According to r2SCAN ΔSCF on r2SCAN+rVV10 geometries, a C atom (in C2H6Al; bonded to 3 H and Al; one of 2 alike) of reacted AlMe3 (split into C2H6AlCl (with Cl from the slab, with no bond to the surface) and CH3 (on Si)) on Cl-terminated α-cristobalite SiO₂(101) (4.9 Cl/nm²) (coverage 0.61 per nm²) (remark: not checked against measurements; other products may be lower) has a C 1s CLS (reference: C bonded to 3 H and Al in TMAl gas) of -0.43 eV, an initial-state C 1s binding-energy shift vs. C bound to 3 H and Al in gas-phase trimethylaluminum of 0.25 eV and a screening (final-state) component of the C 1s XPS shift relative to C bonded to 3 H and Al in free Al(CH3)3 molecules of -0.68 eV.